Calculated properties

Within transition-state theory on HSE06-D3(BJ)//r²SCAN+rVV10 (no better than guessing on published processes), the initial uptake of tricarbonyl(2,3-dimethylbutadiene)ruthenium with no inhibitor on Si(100)-(2×1), with one OH and one H on each dimer, and every OH on the same side of the row versus methylated amorphous SiO2 (a model of SiOCH), with 2.8 Si-CH3 and 1.4 OH per nm² (p_precursor = 10 Pa) (remark: r2SCAN+rVV10 missed its lab check on sticking probabilities; first steps on ideal surfaces, not a film's selectivity; one patch of a glass that a learned potential made; the limits are for a further step that takes 1 s or no time; the slab may have a lower form; this approach missed its lab check on selectivity; uptake on SiOCH may be too low) is found to have a lower limit of log10 of the uptake rate on hydroxylated Si over that on SiOCH (250 °C) of -2.9, a lower limit of log10 of the uptake rate on hydroxylated Si over that on SiOCH (350 °C) of -3.1, a upper limit of log10 of the uptake rate on hydroxylated Si over that on SiOCH (250 °C) of 1.7 and a upper limit of log10 of the uptake rate on hydroxylated Si over that on SiOCH (350 °C) of 2.6.
The reaction Si(OH)(OtBu)3 → C12H27O4Si* + H* (by O-H scission; Si(OH)(OtBu)3 = tris(tert-butoxy)(hydroxy)silane) at a full inhibitor layer of butanethiol (bound by BuSH → C4H9S* + ½ H2; 6.1 per nm²), less one molecule per cell, on bare Cu(111) surface (1.48 nm² supercell) was studied in optB88-vdW//r²SCAN+rVV10 (remark: not checked against measurements; a surface atom is drawn up, over an unknown barrier; from a constrained structure, not a true saddle; the inhibitors move aside, over an unknown barrier), where its transition-state energy (relative to the separated reactants) equals 2.01 eV, its activation barrier (from the adsorbed state) equals 2.90 eV and its shift of the transition-state energy by the inhibitor (inhibited less uninhibited surface, each at its best site) equals 2.22 eV.
Within ωB97M-V//r²SCAN+rVV10, the reaction O-H* + SiH2I2 → O-SiHI2* + H2 at a full inhibitor layer of (dimethylamino)trimethylsilane (bound by SiMe3(NMe2) + H* → SiC3H9* + C2H7N; 2.8 per nm²), less one molecule per cell, on amorphous SiO2 with 4.1 OH/nm² (1.45 nm² supercell) (remark: not checked against measurements; a higher saddle may lie on the way; an unconfirmed saddle; one patch of a glass that a learned potential made; the slab has a lower form) is found to have a transition-state energy (relative to the separated reactants) of 1.27 eV, an activation barrier (from the adsorbed state) of 1.87 eV and a shift of the transition-state energy by the inhibitor (inhibited less uninhibited surface, each at its best site) of 0.44 eV.
The reaction Ru(acac)2(CO)2 → RuC12H14O6* (in which its C bonds to the surface's O; Ru(acac)2(CO)2 = bis(acetylacetonato)dicarbonylruthenium) on hydroxylated ZrO2(-111) in the monoclinic phase, with 4.5 bridging OH/nm² (1.33 nm² supercell) was studied in r²SCAN+rVV10 (remark: this method missed its lab check on barriers; the saddle may be that of another motion), where its transition-state energy (relative to the separated reactants) equals 0.61 eV.
The reaction C8H17S* → C8H17* + S* at a full inhibitor layer of 1-octanethiol (bound by OctSH → C8H17S* + ½ H2; 5.9 per nm²) on bare Mo(110) surface (1.54 nm² supercell) was studied in transition-state theory on rev-vdW-DF2//r²SCAN+rVV10 (remark: r2SCAN+rVV10 missed its lab check on layers' densities and losses; the products may lie far above their lowest places; with estimated vibrations), where its log10 of the reverse rate constant in s⁻¹ (250 °C) equals 8.2.
Within r²SCAN+rVV10, the reaction Mo(CO)2(NO)* + H2 → Mo(CO)(NO)(H2)* + CO on TiN(111), with a full layer of O in the places of the next N, and H on one O in three, carrying the product of O-H* + Mo(MeCp)(CO)2(NO) → O-Mo(CO)2(NO)* + MeCpH (0.93 nm² supercell) is found to have a length of the new Mo-H bond in the product of 1.80 Å.
MoCl5 adsorbed on a full inhibitor layer of (dimethylamino)dimethyl(3,3,3-trifluoropropyl)silane (bound by SiMe2(C2H4CF3)(NMe2) + H* → SiC5H10F3* + C2H7N; 1.8 per nm²) on amorphous Al2O3 with 7.2 OH/nm² (1.11 nm² supercell) was studied in transition-state theory on HSE06-D3(BJ)//r²SCAN+rVV10 (remark: not checked against measurements; one patch of a glass that a learned potential made; the slab has a lower form; with estimated vibrations), where its log10 of the rate constant of molecular desorption in s⁻¹ (250 °C) equals 11.2 and its log10 of the rate constant of molecular desorption in s⁻¹ (400 °C) equals 13.1.
The reaction O-H* + Mo(PhEt)2 → O-Mo(PhEt)(PhEt·H)* (Mo(PhEt)2 = bis(ethylbenzene)molybdenum) on amorphous WO3 with 4.1 OH/nm² (model of the native oxide on W) (1.46 nm² supercell) was studied in rev-vdW-DF2//r²SCAN+rVV10 (remark: r2SCAN+rVV10 missed its lab check on barriers; a lower path may exist; a spin crossing wasn't calculated; one patch of a glass that a learned potential made; the path was followed in a higher electronic state), where its transition-state energy (relative to the separated reactants) equals -0.41 eV.
Within rev-vdW-DF2//r²SCAN+rVV10, the reaction [C4H9S]* + MoO2Cl2 → Cl* + [C4H9S]MoO2Cl at a full inhibitor layer of butanethiol (bound by BuSH + OH* → C4H9S* + H2O; 5.8 per nm²) on hydroxylated (0001) face of hexagonal La2O3 at an areal OH density of 10.0 nm⁻² (1.20 nm² supercell) (remark: not checked against measurements; in the adsorbed product the ligand only bridges to the surface; other bonds change too; the slab has a lower form; the surface has many forms, and lower ones may exist) is found to have a reaction energy (from the separated reactants to the adsorbed products) of 0.90 eV.
Within r²SCAN+rVV10, the reaction RuO4 → RuO3* + O* at a full inhibitor layer of 1-hexyne (bound by BuCCH → C6H9* + ½ H2; 6.3 per nm²), less one molecule per cell, on bare Ru(0001) surface (1.57 nm² supercell) (remark: not checked against measurements; the inhibitors move aside, over an unknown barrier) is found to have a reaction energy (from the separated reactants to the adsorbed products) of -2.61 eV.
Within transition-state theory on optB88-vdW//r²SCAN+rVV10, the reaction [C8H17O3P]H* + HfCp(NMe2)3 → [C8H17O3P]Hf(C5H5)(NMe2)2* + HNMe2 (HfCp(NMe2)3 = (cyclopentadienyl)tris(dimethylamido)hafnium) at a full inhibitor layer of octylphosphonic acid (bound by OctPO3H2 + OH* → PC8H17O3* + H* + H2O; 5.0 per nm²) on amorphous HfO2 with 6.7 OH/nm² (cell footprint 1.19 nm², gas pressure set to 10 Pa) (remark: not checked against measurements; from a constrained structure, not a true saddle; one patch of a glass that a learned potential made; the final products' energy is unknown; the reference layer relaxed to a lower form; with estimated vibrations) is found to have a log10 of the net rate per site in s⁻¹, ignoring competing reactions (150 °C) of -92.6, a log10 of the net rate per site in s⁻¹, ignoring competing reactions (250 °C) of -76.3 and a log10 of the net rate per site in s⁻¹, ignoring competing reactions (350 °C) of -65.2.
The reaction Hf(NMe2)4 → C8H23HfN4* + H* (by C-H scission; Hf(NMe2)4 = tetrakis(dimethylamido)hafnium) at a full inhibitor layer of butanethiol (bound by BuSH → C4H9S* + ½ H2; 7.0 per nm²) on bare Rh(111) surface (cell footprint 0.99 nm², gas pressure set to 10 Pa) was studied in transition-state theory on optB88-vdW//r²SCAN+rVV10 (remark: not checked against measurements; a surface atom is drawn up, over an unknown barrier; from a constrained structure, not a true saddle; its electronic state is in doubt; r2SCAN+rVV10's magnetism here may be an artefact; the final products' energy is unknown; with estimated vibrations), where its log10 of the net rate per site in s⁻¹, ignoring competing reactions (150 °C) equals -86.0, its log10 of the net rate per site in s⁻¹, ignoring competing reactions (250 °C) equals -70.9 and its log10 of the net rate per site in s⁻¹, ignoring competing reactions (350 °C) equals -60.6.
Within r²SCAN+rVV10, the reaction C4H11O3Si* + H2 → Si(nBu)(OH)3 + H* at a full inhibitor layer of butyltrihydroxysilane (bound by Si(nBu)(OH)3 → SiC4H11O3* + ½ H2; 5.4 per nm²) on bare W(110) surface (1.48 nm² supercell) is found to have a zero-point correction to the transition-state energy (relative to the separated reactants) of 0.11 eV.
Within transition-state theory on ωB97M-V//r²SCAN+rVV10, tricarbonyl(trimethylenemethane)ruthenium adsorbed on β-Si3N4(0001) with 6.0 Si-H and 6.0 NH per nm² (1.50 nm² cell) (remark: not checked against measurements) is found to have a Arrhenius activation energy of molecular desorption (250 °C) of 0.48 eV, a log10 of the rate constant of molecular desorption in s⁻¹ (150 °C) of 11.2, a log10 of the rate constant of molecular desorption in s⁻¹ (250 °C) of 12.3 and a log10 of the rate constant of molecular desorption in s⁻¹ (350 °C) of 13.1.
Within transition-state theory on optB88-vdW//r²SCAN+rVV10, the reaction Ru(tmm)(CO)3 → C7H5O3Ru* + H* (by C-H scission; Ru(tmm)(CO)3 = tricarbonyl(trimethylenemethane)ruthenium) at a full inhibitor layer of aniline (bound by aniline → aniline*; 1.3 per nm²), less one molecule per cell, on bare Ir(111) (1.59 nm² cell, gas at 10 Pa) (remark: not checked against measurements; with estimated vibrations) is found to have a Arrhenius activation energy of the reaction from the adsorbed state (250 °C) of 0.09 eV, a log10 of the rate constant of the reaction from the adsorbed state in s⁻¹ (250 °C) of 12.2, a log10 of the reverse rate constant in s⁻¹ (250 °C) of 9.3 and a log10 of the reaction probability per collision (250 °C) of 0.0.
Within optB88-vdW//r²SCAN+rVV10, the reaction [C4H9S]* + Hf(NMe2)4 → NMe2* + [C4H9S]Hf(NMe2)3 (Hf(NMe2)4 = tetrakis(dimethylamido)hafnium) at a full inhibitor layer of butanethiol (bound by BuSH → C4H9S* + ½ H2; 6.5 per nm²), less one molecule per cell, on clean (110) surface of NiAl (0.92 nm² supercell) (remark: not checked against measurements; a lower path may exist; a surface atom is drawn up, over an unknown barrier; an inhibitor lifts off the surface, over an unknown barrier; from a constrained structure, not a true saddle; the reference layer relaxed to a lower form) is found to have a transition-state energy (relative to the separated reactants) of 1.59 eV and an activation barrier (from the adsorbed state) of 2.71 eV.
Within ωB97M-V//r²SCAN+rVV10, the reaction Ge-H* + Ru(tmm)(CO)3 → Ge-Ru(CO)3(tmm·H)* (Ru(tmm)(CO)3 = tricarbonyl(trimethylenemethane)ruthenium) at a full inhibitor layer of (dimethylamino)trimethylsilane (bound by SiMe3(NMe2) + H* → SiC3H9* + C2H7N; 3.3 per nm²) on Si0.5Ge0.5(100):OH,H with OH on Si and H on Ge in each dimer, alternating sides along the row (1.22 nm² supercell) (remark: not checked against measurements; a structure isn't fully relaxed; from a constrained structure, not a true saddle; one random arrangement of the alloy) is found to have a transition-state energy (relative to the separated reactants) of 3.98 eV and an activation barrier (from the adsorbed state) of 4.52 eV.
The initial uptake of bis(ethylbenzene)molybdenum with no inhibitor on bare Mo(110) versus chlorinated monoclinic HfO2(-111), with 2.3 terminal Cl and 6.9 bridging Cl per nm² (p_precursor = 10 Pa) was studied in transition-state theory on optB88-vdW//r²SCAN+rVV10 (no better than guessing on published processes) (remark: r2SCAN+rVV10 missed its lab check on sticking probabilities; first steps on ideal surfaces, not a film's selectivity; this approach missed its lab check on selectivity; uptake on Mo(110) may be too high; uptake on chlorinated HfO2 may be too low), where its log10 of the uptake rate on Mo(110) over that on chlorinated HfO2 (150 °C) equals 10.4, its log10 of the uptake rate on Mo(110) over that on chlorinated HfO2 (250 °C) equals 9.3 and its log10 of the uptake rate on Mo(110) over that on chlorinated HfO2 (350 °C) equals 8.5.
Within transition-state theory on r²SCAN+rVV10, MoCl5 adsorbed on amorphous Si2N2O slab bearing NH2 (1.7 nm⁻²), OH (3.4 nm⁻²) and NH (3.4 nm⁻²) (cell footprint 1.18 nm², gas pressure set to 10 Pa) (remark: not checked against measurements; includes a surface proton's move; one patch of a glass that a learned potential made; the slab has a lower form) is found to have a log10 of the equilibrium fractional coverage by the intact molecule, ignoring reactions (250 °C) of -1.3.
The reaction HfCl4 → HfCl3* + Cl* at a full inhibitor layer of aniline (bound by aniline → C6H6N* + ½ H2; 3.9 per nm²), less one molecule per cell, on bare cubic TaN(100), distorted (1.54 nm² cell, gas at 10 Pa) was studied in transition-state theory on r²SCAN+rVV10 (remark: not checked against measurements; its electronic state is in doubt; the ideal slab's distortion is peculiar to this cell; with estimated vibrations), where its Arrhenius activation energy of the reaction from the adsorbed state (250 °C) equals 0.96 eV, its log10 of the prefactor of the reaction from the adsorbed state in s⁻¹ (250 °C) equals 13.1, its log10 of the rate constant of the reaction from the adsorbed state in s⁻¹ (250 °C) equals 3.9, its log10 of the reverse rate constant in s⁻¹ (250 °C) equals 4.1 and its log10 of the forward rate per site in s⁻¹, ignoring the reverse reaction (250 °C) equals 3.7.
The reaction Ru(cymene)(chd) → C16H21Ru* + H* (by C-H scission, and then H2O leaves to the gas, taking the surface's OH with it; Ru(cymene)(chd) = (1,3-cyclohexadiene)(p-cymene)ruthenium) on model of the native oxide film on cobalt, wurtzite CoO(0001) with bridging OH at a surface density of 5.7 nm⁻² (1.40 nm² supercell) was studied in optB88-vdW//r²SCAN+rVV10 (remark: not checked against measurements; this method nearly closes the oxide's gap), where its reaction energy (from the separated reactants to the adsorbed products) equals -0.66 eV, its reaction energy (from the separated reactants to the separated products) equals 0.31 eV and its desorption energy of the gaseous product equals 0.96 eV.
The reaction N-H* + Ru(tmm)(CO)3 → N-Ru(CO)3(tmm·H)* (Ru(tmm)(CO)3 = tricarbonyl(trimethylenemethane)ruthenium) on Si(100)-(2×1), with one NH2 and one H on each dimer, and every NH2 on the same side of the row (1.18 nm² cell, gas at 10 Pa) was studied in transition-state theory on ωB97M-V//r²SCAN+rVV10 (remark: r2SCAN+rVV10 missed its lab check on sticking probabilities; the product can fall back, so it assumes a further step that takes 1 s; the saddle may be that of another motion; with estimated vibrations), where its log10 of the net rate per site in s⁻¹, ignoring competing reactions (150 °C) equals -13.7, its log10 of the net rate per site in s⁻¹, ignoring competing reactions (250 °C) equals -13.8, its log10 of the net rate per site in s⁻¹, ignoring competing reactions (350 °C) equals -13.9 and its log10 of the net rate per site in s⁻¹, ignoring competing reactions (450 °C) equals -13.9.
Within transition-state theory on r²SCAN+rVV10, H2 adsorbed on Cu2O(100) with a bridging-OH density of 5.6 nm⁻² (copper native-oxide model), holding the O-MoO2Br* left when MoO2Br2 reacts with O-H* and releases HBr (cell footprint 1.43 nm², gas pressure set to 10 Pa) (remark: not checked against measurements) is found to have a log10 of the equilibrium fractional coverage by the intact molecule, ignoring reactions (250 °C) of -7.0.
Within rev-vdW-DF2//r²SCAN+rVV10, the reaction [C6H6N]* + HfCl4 → Cl* + [C6H6N]HfCl3 at a full inhibitor layer of aniline (bound by aniline + OH* → C6H6N* + H2O; 4.9 per nm²), less one molecule per cell, on hydroxylated wurtzite ZnO(0001) (5.6 bridging OH/nm²) (1.44 nm² supercell) (remark: not checked against measurements; from a constrained structure, not a true saddle; the constraint may raise the top; the polar slab has an unscreened field) is found to have a transition-state energy (relative to the separated reactants) of 0.86 eV and an activation barrier (from the adsorbed state) of 1.34 eV.